r2SCAN predicts that Sc$_5$As$_4$Se (R3m, no. 160) has a shear modulus G of 61 GPa and a Young's modulus of 148 GPa.